A neutral Mo vacancy (next to 2 Mo, 5 Se and 1 Te) in Mo2Se3Te [Pm] (24-atom cell) was studied in r2SCAN+D3(BJ), where its density of states within about 0.4 eV of the Fermi level equals 0.218 states/eV per atom.
Within r2SCAN, a phosphorus substitutional on oxygen (site 2 of 2) in Ba₃Fe₂O₅Te [#123] (1-in-15 replacement) (remark: not the ground state; doubtful: the cells may differ in a second way, such as a distortion that only some of them made, so their differences needn't come from the stated change) is found to have a density of states within about 0.4 eV of the Fermi level of 0.229 states/eV per atom and a spin polarisation near the Fermi level of -41.86 %.
La₈GeSe₄S₃ [#166] was studied in r2SCAN+SOC, where its density of states within about 0.4 eV of the Fermi level equals 0.481 states/eV per atom.
Within HSE06, PdNi₅Se₈ [#216] is found to have a density of states within about 0.4 eV of the Fermi level of 0.385 states/eV per atom.
Within r2SCAN, Au₂CuAgGe₈P₈ [#3] is found to have a density of states within about 0.4 eV of the Fermi level of 0.306 states/eV per atom.
A neutral silicon-site vacancy (site 3 of 3) in SiC [#44] (30-atom simulation cell) was studied in GFN1-xTB (tight binding), where its density of states within about 0.4 eV of the Fermi level equals 0.106 states/eV per atom.
Ti₃Ga [#223] was studied in vdW-DF3-opt2, where its density of states within about 0.4 eV of the Fermi level equals 1.335 states/eV per atom.
Mo substituting for Zr in rock-salt ZrC [Fm-3m] (1 in 16) was studied in PBEsol, where its density of states within about 0.4 eV of the Fermi level equals 0.235 states/eV per atom.
A gallium substitutional on indium in InSnSb₂ [#166] (1-in-7 replacement) was studied in r2SCAN+SOC, where its density of states within about 0.4 eV of the Fermi level equals 0.483 states/eV per atom.
CoSeS [P213] was studied in PBEsol, where its density of states within about 0.4 eV of the Fermi level equals 0.725 states/eV per atom.
Within r2SCAN+SOC, a platinum substitutional on rhodium in MgRh₂ [#227] (1-in-16 replacement) is found to have a density of states within about 0.4 eV of the Fermi level of 0.883 states/eV per atom.
A silicon substitutional on niobium in rock salt NbC [#225] (1-in-16 replacement) was studied in PBEsol, where its density of states within about 0.4 eV of the Fermi level equals 0.382 states/eV per atom.
An arsenic substitutional on antimony in Y₄SiSb₂ [#122] (1-in-8 replacement) was studied in r2SCAN, where its density of states within about 0.4 eV of the Fermi level equals 0.767 states/eV per atom.
Within r2SCAN, La4Co2Sn5 [C2/m] is found to have a density of states within about 0.4 eV of the Fermi level of 0.703 states/eV per atom.
Within MS-B86bl, a neutral selenium-site vacancy in Y₈CSe₃S₄ [#166] (32-atom simulation cell) is found to have a density of states within about 0.4 eV of the Fermi level of 0.352 states/eV per atom.
Sc4PdNi2Cu [R-3m] was studied in OFR2, where its density of states within about 0.4 eV of the Fermi level equals 0.683 states/eV per atom.
Within OFR2, a bismuth substitutional on niobium (site 1 of 2) in Nb₂WMoS₈ [#6] (1-in-4 replacement) is found to have a density of states within about 0.4 eV of the Fermi level of 0.381 states/eV per atom.
Ge substituting for Al in Au2Zn2Al [P2/c] (1 in 6) was studied in AM05, where its density of states within about 0.4 eV of the Fermi level equals 0.284 states/eV per atom.
WCr₂ [#194] was studied in HISS, where its density of states within about 0.4 eV of the Fermi level equals 0.661 states/eV per atom.
Y substituting for Ti in C15 TiCo2 [Fd-3m] (1 in 8) was studied in PBEsol, where its density of states within about 0.4 eV of the Fermi level equals 1.360 states/eV per atom.
Within PBEsol, Pt₃Si [#140] is found to have a density of states within about 0.4 eV of the Fermi level of 0.384 states/eV per atom.
An arsenic substitutional on silicon in Ag₃SiTe₄ [#121] (1-in-5 replacement) was studied in r2SCAN+SOC, where its density of states within about 0.4 eV of the Fermi level equals 0.449 states/eV per atom.
Within r2SCAN+SOC, Pb substituting for Sn in La9AlSn2 [P4/mmm] (1 in 4) is found to have a density of states within about 0.4 eV of the Fermi level of 1.156 states/eV per atom.
Within PBEsol, a bismuth substitutional on zirconium (site 1 of 2) in Hf₃Zr₄TaN₈ [#166] (1-in-8 replacement) is found to have a density of states within about 0.4 eV of the Fermi level of 0.356 states/eV per atom.
Within r2SCAN, Pd7Ge [Fm-3m] is found to have a density of states within about 0.4 eV of the Fermi level of 1.090 states/eV per atom.
Within HSE06, a lead substitutional on gallium in PtPdAgGa [#99] (1-in-8 replacement) is found to have a density of states within about 0.4 eV of the Fermi level of 0.219 states/eV per atom.
Neutral antisite strontium on the calcium sublattice in SrCa₃Pt [#221] (40-atom simulation cell) was studied in r2SCAN, where its density of states within about 0.4 eV of the Fermi level equals 0.650 states/eV per atom.
BaMg₆Sn₂ [#123] was studied in PBEsol, where its density of states within about 0.4 eV of the Fermi level equals 0.344 states/eV per atom.
A neutral germanium-site vacancy (next to 1 Ge, 1 Rh and 7 Y) in Y₃RhGe₃ [#2] (28-atom simulation cell) was studied in PBEsol, where its density of states within about 0.4 eV of the Fermi level equals 0.658 states/eV per atom.
VCo₇ [#187] was studied in LDA (remark: doubtful), where its density of states within about 0.4 eV of the Fermi level equals 1.231 states/eV per atom, its spin polarisation near the Fermi level equals -18.99 % and its largest spin moment on one atom equals 1.417 μB.
Within SCAN+rVV10, NdTlS₂ [#166] is found to have a density of states within about 0.4 eV of the Fermi level of 0.053 states/eV per atom, a spin polarisation near the Fermi level of 98.79 % and a largest spin moment on one atom of 2.638 μB.
Within PBEsol, an indium substitutional on silicon in Fe₅Al₂Si [#69] (1-in-4 replacement) (remark: doubtful) is found to have a density of states within about 0.4 eV of the Fermi level of 0.848 states/eV per atom and a net spin moment of the cell of 0.019 μB.